compound, space group, theory, density of states within about 0.2 eV of the Fermi energy [states/eV per atom], average Fermi velocity [10⁵ m/s]
CuCoRuW, Pmmm, MS-B86bl, 0.485, 3.289